DFT results

We ran r2SCAN meta-GGA on a Zr substitutional on Ga in GaP (charge state +1) and found that its distance between Zr and its 4 nearest P neighbours is 2.51 Å and its longitudinal force constant Φ_L(Zr–P) for the 4 P atoms nearest to Zr is 9.1 eV/Å².